Calculated properties

With evGW0@r2SCAN, we obtain for AlBN2 [R3m] (+0.75% shear strain between [1-100] and [0001]) a calculated direct gap Eg,dir of 5.493 eV.
Calculations on AgCNS [R3m] (+1% uniaxial strain along [1-100]) with HSE06 yield a calculated direct gap Eg,dir of 3.786 eV.